Formula, Space group, Case, Method, Result, experimental value
NiCu2N, P4/mmm, (102) surface, r²SCAN, work function 5.04 eV, -
zinc-blende GaAs, F-43m, (110) surface, r²SCAN, surface energy 0.72 J/m2, "surface energy = 0.87 J/m² ((110) face, fracture energy, fracture experiments)"